Computed values

PBEsol on r2SCAN geometries gives yttrium interstitial in hydrogenated SiCN glass, 39 at.% hydrogen (charge +1, mean over cells) (remark: not checked against measurements; the glass is a bond-switching model; a lower path may be missing) a barrier to migrate 10 Å from its lowest site of 3.52 eV.
RPBE on rescaled rev-vdW-DF2 geometries predicts that outward diffusion of N at the Mo(110) surface (the most weakly bound atom of an adsorbed layer of 5.3 N atoms/nm² (3 per cell), with the others left on the surface, from its most stable site up to 2.15 Å deep to that on the surface) (remark: not checked against measurements) has an overall barrier (without zero-point energy) of 0.78 eV.
r²SCAN gives N on O's site in α-Al2O3 (R-3c) (charge -1, C2 symmetry) a mean distance from N to 4 Al neighbours (for the defect's N) of 1.853 Å and a net spin moment of 0 μB.
r2SCAN on r2SCAN+rVV10 geometries predicts that the reaction Ta-O + H2 → Ta-H + H-O of one molecule with one Ta-O bond in Ta₂O₅ in non-crystalline form (at one 1.92 Å bond picked for a low transition state, with the attacked Ta bonded to 5 O, and the leaving O to 2 Ta at an angle of 132° to the bond) (remark: not checked against measurements; a learned potential made the glass; the search is unsure in glasses with a metal) has an energy of the molecule beside the bond before it reacts (relative to the free gas and the empty glass) of 0.24 eV.
optB88-vdW//rev-vdW-DF2 gives adsorbed SiH₂Br on W(110) (remark: the same calculation in rev-vdW-DF2 missed its lab check) a formation energy (against SiH4(g), HBr(g) and H2(g)) of -3.03 eV.
vdW-DF2 predicts that tricarbonyl(2,3-dimethylbutadiene)ruthenium adsorbed on bare β-Mo2N(001) (coverage 0.69 per nm², intact) (remark: the same calculation in r2SCAN+rVV10 missed its lab check; partly dissociated, with a bond stretched by over 18%; the surface is metastable, as it has a lower form) has an adsorption energy (negative if bound) of -1.74 eV.
DD-r2SCAN predicts that substitutional F on the O site (FO) in bixbyite In₂O₃ (Ia3̄, cubic) (in its lowest form at each charge) (remark: not checked against measurements) has a relaxation volume (charge +1, Fermi level at the valence band top) of 1.9 Å³, a relaxation volume (charge +1, Fermi level at the conduction band bottom) of 7.6 Å³, a slope of the formation energy with tensile biaxial strain in the (001) plane (charge +1, Fermi level at the valence band top, minimum over orientations) of -27 meV/%, a slope of the formation energy with tensile biaxial strain in the (001) plane (charge +1, Fermi level at the valence band top, maximum over orientations) of -16 meV/%, a slope of the formation energy with tensile strain under uniaxial stress along [110] (charge +1, Fermi level at the valence band top, minimum over orientations) of -18 meV/% and a slope of the formation energy with tensile strain under uniaxial stress along [110] (charge +1, Fermi level at the valence band top, maximum over orientations) of 2 meV/%.
B3LYP-D4/C-PCM predicts that the second intermediate in the aqueous cleavage of the Si-Si bond of Si(OH)3-SiH2OH (a cluster model of silicon) by HF (3 further explicit waters, etchant at 1 mol/L, associative path; at this point: with the bond broken and a new group on the center) has a Si-Si distance (bond to the leaving group) of 4.065 Å, a Si-F distance (new bond) of 1.612 Å and an angle between the new bond and the bond to the leaving group of 153 degrees.
r²SCAN gives a Zn atom (bonded to 5 O; 3.52 Å from the defect) at an O vacancy holding one H (charge +1; as H on metal; the missing O was bonded to 2 In and 2 Zn; nearest metals Zn at 1.9 Å, In at 2.1 Å, In at 2.5 Å, Zn at 3.0 Å and Ga at 3.4 Å) in amorphous In-Ga-Zn oxide (In:Ga:Zn = 1:1:2) (remark: such values missed their lab check; a learned potential made the glass) a quadrupole coupling C_Q of ⁶⁷Zn of 14.5 MHz and a field-gradient asymmetry η of 0.49.
r2SCAN+rVV10 gives a P4mm KNbO₃(001) slab between two NbO₂-terminated SrNbO₃(001) electrodes held at the same potential (17 cation planes thick, ending in KO, cubic perovskite SrNbO3 strained to fit the film, abrupt single-domain model, polarity named as it started) (remark: not checked against measurements; the film lost most of its polarization as it relaxed; carriers spilled into the film in r2SCAN+rVV10, so barriers and fields reflect a pinned band edge, not the interface) an out-of-plane zero-field polarization of the structure in the film's middle of 8.4 μC/cm².
LAK on r2SCAN geometries predicts that a Ga atom (neighbours O at 1.82, 1.88 and 1.90 Å; nearest metal Zn at 2.80 Å; 3.0 Å from the defect) with the most spin in its sphere at an O vacancy holding one H (charge 0; as H on metal; the missing O was bonded to 2 Ga and 1 Zn; nearest metals Ga at 1.9 Å, Zn at 2.5 Å, Ga at 2.9 Å, Ga at 3.0 Å and In at 3.6 Å) in am-InGaZnO₄ (remark: a learned potential made the glass; this form is never the stable one in HSE06) has a net s spin on the atom (in its PAW sphere) of 0.116 electrons, a net p spin on the atom (in its PAW sphere) of 0.118 electrons and a net d spin on the atom (in its PAW sphere) of 0.003 electrons.
r²SCAN gives an O atom (bonded to 1 Ga and 2 Zn; 3.86 Å from the defect) at interstitial H (charge +1; as a hydroxyl; nearest metals Zn at 2.3 Å, Ga at 2.5 Å, In at 2.7 Å, Zn at 2.8 Å and Ga at 3.0 Å) in amorphous In-Ga-Zn oxide (In:Ga:Zn = 1:2:1) (remark: not checked against measurements; a learned potential made the glass; includes a lasting rearrangement of the glass; without the cell's charged background, about 0.2 eV higher per unit of positive charge; with the core hole its sign may differ) an initial-state O 1s binding-energy shift (relative to its element's mean in the defect-free film) of -0.19 eV and an initial-state O 1s binding-energy shift (relative to the same atom without the defect) of -0.07 eV.
RPBE ΔSCF on r2SCAN+rVV10 geometries predicts that a surface Ru atom (bonded to 9 Ru, and to O and C of the adsorbate; 1.2 Å below the adsorbate-free surface's top heavy atom) beside intact adsorbed COS on Ru(0001) slab with an ordered (2×2) overlayer of O adatoms in threefold hcp positions (¼ monolayer) (coverage 0.99 per nm²) (remark: its lab check passed, but had no case like this; partly dissociated, with a bond stretched by over 18%; at best metastable, as a reacted form is lower) has a core-level Ru 3d5/2 binding energy (from the Fermi level, calibrated to one measured line) of 279.66 eV and a core-level Ru 3d5/2 binding-energy shift (relative to the substrate's own line) of -0.33 eV.
PBEsol on rescaled r2SCAN geometries gives Al3 Sc1 (Pm3̄m, cubic) (remark: not checked against measurements) a bulk ballistic conductance per area at 300 K (along [010]) of 0.584 ×10¹⁵ S/m².
PBE0-D3(BJ)//ωB97X-D3(BJ) predicts that the gas-phase dissociative electron attachment e⁻ + CuCl(CNMe) → CuCl + CNMe⁻ (as loosely held pieces) (CNMe: methyl isocyanide) (remark: not checked against measurements) has a thermochemical threshold energy at 0 K of 2.63 eV.
harmonic transition-state theory on optB88-vdW//rev-vdW-DF2 predicts that the dissociation step H₂(a) → 2 H(a) over Rh(111) with an adlayer of 3.0 PF₃ per nm² (1.01 nm² cell) (remark: the same calculation in rev-vdW-DF2 missed its lab check on clean surfaces' barriers) has a log10 of the backward rate constant in s⁻¹ (300 °C, per site at unit coverages) of 9.6 and a log10 of the reaction probability per collision from the gas (300 °C, if the layer doesn't block it) of 0.0.
HSE06 on r2SCAN geometries gives a Zn atom (bonded to 3 O; 2.12 Å from the defect) at an O vacancy (charge 0; the missing O was bonded to 2 In and 2 Zn; nearest metals In at 1.4 Å, Zn at 2.1 Å, In at 2.7 Å, Zn at 3.2 Å and Zn at 3.3 Å) in indium zinc oxide (amorphous, 1 In per 3 Zn) (remark: such values missed their lab check; a learned potential made the glass; includes a lasting rearrangement of the glass) a quadrupole coupling C_Q of ⁶⁷Zn of -15.1 MHz.
r2SCAN on HSE06 geometries gives B on Si's site next to Sn on Si's site in alpha-quartz SiO2 (P3221) (charge 0, spin 1/2, about C1 symmetry) a net spin on all the B atoms of -0.02 electrons, a net spin on all the O atoms of 1.02 electrons, a net spin on all the Si atoms of 0.00 electrons and a net spin on all the Sn atoms of 0.00 electrons.
RPBE//rev-vdW-DF2 predicts that the reaction MoCl5(g) + 13/2 Si2Cl6(g) → MoSi2(s) + 11 SiCl4(g) (remark: this method missed its lab check, putting depositions too far uphill) has an electronic reaction energy of -5.08 eV, a reaction free energy with each gas at 1 bar (200 °C) of -6.79 eV, a reaction free energy with each gas at 1 bar (300 °C) of -7.09 eV and a reaction free energy with each gas at 1 bar (400 °C) of -7.37 eV.
RPBE predicts that hcp Co (P6₃/mmc, hexagonal) has a change in relaxed volume from rev-vdW-DF2's of 4.9 %.
optB88-vdW//r2SCAN+rVV10 predicts that the reaction N-H* + Hf(OtBu)4 → N-Hf(OtBu)3* + tBuOH (Hf(OtBu)4 = tetrakis(tert-butoxo)hafnium) at a full inhibitor layer of acetylacetone (enol) (bound by Hacac + NH2* → C5H7O2* + NH3; 3.4 per nm²), less one molecule per cell, on a-Si₃N₄ surface bearing 4.3 NH₂ groups and 4.3 NH groups per nm² (1.16 nm² cell) (remark: not checked against measurements; a higher saddle may lie on the way; its edge-sharing tetrahedra may be unusually reactive; one patch of a glass that a learned potential made; the slab has a lower form) has a transition-state energy (relative to the separated reactants) of 2.21 eV and a shift of the transition-state energy by the inhibitor (inhibited less uninhibited surface, each at its best site) of 3.33 eV.
PBEsol + Landauer transport predicts that the MnP-type NiSi (101) twin boundary with Si in place of Ni (0.99 solute atoms per nm²) (remark: the same calculation in r2SCAN missed its lab check on pure metals' clean boundaries; a lower structure may exist; may not be converged) has a specific resistance added to the clean boundary's of -0.17 fΩ m², a specific resistance of 1.44 fΩ m², a mean electron reflection probability of 47.7 % and a Landauer conductance per area of 0.3308 ×10¹⁵ S/m².
harmonic transition-state theory on optB88-vdW//rev-vdW-DF2 gives the reaction SiH3OC(CH3)(CHC(CH3)(O))* → acac* + SiH3* on Sc/Si-terminated ScSi(010) (axes c < a < b) (acac: acetylacetonate) (remark: the same calculation in rev-vdW-DF2 missed its lab check on barriers; the program warned about an electronic state; it probably has a faster way to split) a log10 of the backward rate constant in s⁻¹ (300 °C, per site at unit coverages) of 5.3 and a log10 of the reaction probability per collision from the gas (300 °C) of 0.0.
RPBE//rev-vdW-DF2 gives the reaction Ti(N(CH3)2)4* → Ti(N(CH3)2)3* + N(CH3)2* on Si-terminated C49-TiSi2(021) (axes a < c < b) an energy of the transition state relative to the gas-phase reactant of 1.02 eV.
r²SCAN gives decohesion at a (111) layer of interstitial hydrogen atoms in C (Fd3̄m, cubic) (18.24 H per nm² or 1 per primitive cell of the plane, neutral cell, cut between atomic planes 1.54 Å apart, with H on the relaxed surface after cleaving) (remark: may be a surface state) a depth of the highest filled level below the vacuum level (of the face with H) of 2.35 eV.
rev-vdW-DF2 predicts that adsorbed ZnCl₂ on Cu(111) (remark: this method missed its lab check; some starts fell apart, so it may be short-lived) has an adsorption energy (negative if bound) of -1.26 eV and a formation energy (against Zn(s), HCl(g) and H2(g)) of -2.06 eV.
HSE predicts that substitutional Si on the Zr site (SiZr) in m-ZrO₂ (in its lowest form at each charge) (remark: the supercell may bias an open shell's anisotropy; not checked against measurements) has a lowest principal value of the elastic dipole (positive if it expands the crystal) (charge +1, Fermi level at the valence band top) of -12.1 eV, a middle principal value of the elastic dipole (positive if it expands the crystal) (charge +1, Fermi level at the valence band top) of 7.4 eV and a highest principal value of the elastic dipole (positive if it expands the crystal) (charge +1, Fermi level at the valence band top) of 15.6 eV.
HSE06 on r2SCAN+rVV10 geometries gives Li+Nb co-substituted rocksalt GaN (cation-site fractions: 12.5% Li, 12.5% Nb) (stress-free, one quasi-random Ga36Li6Nb6N48 cell) (remark: the same calculation in r2SCAN+rVV10 missed its lab check) an energy relative to the wurtzite phase of 441.6 meV per formula unit.
scalar-relativistic r2SCAN predicts that an isolated Ga⁰–Ru⁰ atom pair (lowest electronic state found, spin-unrestricted) has an expectation value of S² (2.2 Å apart) of 3.84.
RPBE gives a single Mg adatom on bare tetragonal W2N(001), of the β-Mo2N type (remark: the same calculation in r2SCAN+rVV10 missed its lab check on metal adatoms; the surface is metastable, as it has a lower form) an adsorption energy from the free atom (negative if bound) of -1.431 eV.
HSE06 (partly with r2SCAN force constants) + T-matrix and Boltzmann transport gives interstitial Cl in wurtzite AlN (P63mc) (charge +1, no free-carrier scattering, 1e20 defects/cm³, 300 K, relaxation-time approximation) (remark: the same calculation in r2SCAN missed its lab check on dopants that give free carriers; the defect's scattering is probably a little low) a phonon frequency (below which 50% of the heat is carried) of 3.0 THz and a phonon mean free path (below which 50% of the heat is carried) of 420 nm.
r2SCAN+rVV10 predicts that a P4mm PbTiO₃(001) slab between two SrO-terminated SrRuO₃(001) electrodes held at the same potential (17 cation planes thick, ending in TiO2, cubic perovskite SrRuO3 strained to fit the film, abrupt single-domain model, with Al in place of all the outermost cations at its top interface, polarized toward the top interface, at the interface that the polarization points toward) (remark: not checked against measurements) has an areal density of contacts from the film's Al to the electrode's Sr of 26.6 per nm², a shortest length of contacts from the film's Al to the electrode's Sr of 3.29 Å, a mean length of contacts from the film's Al to the electrode's Sr of 3.29 Å, an areal density of contacts from the film's Pb to the electrode's Sr of 6.6 per nm², a shortest length of contacts from the film's Pb to the electrode's Sr of 3.48 Å and a mean length of contacts from the film's Pb to the electrode's Sr of 3.48 Å.